Computed values

| Crystal | Space group | Case | Functional | Remark | Apparent charge-carrier density from the modulus of the mean Hall constant at 295 K [×10²² cm⁻³] | Hall mobility per nanometre of carrier mean free path (T = 295 K) [cm²/Vs] |
|---|---|---|---|---|---|---|
| LiRhIn2 | Fm-3m | r2SCAN structure | HSE06 + Boltzmann transport with a constant mean free path | the same calculation in r2SCAN missed its lab check | 7.86 | 0.841 |
| B33 HfPt | Cmcm | r2SCAN structure, axes a < c < b | PBEsol + Boltzmann transport with a constant mean free path | the same calculation in r2SCAN missed its lab check; the lattice has imaginary phonons at 295 K in one or more functionals | 4.80 | 0.776 |
| tetragonal AgO | P4_2/mmc, #131 | crystal structure from r2SCAN | LAK + Boltzmann transport with a constant mean free path | the same calculation in r2SCAN missed its lab check | 6.55 | 0.533 |
| orthorhombic CuSe2 | - | r²SCAN geometry, c < a < b setting | r2SCAN + Boltzmann transport with a constant mean free path | this method missed its lab check | 2.95 | 1.56 |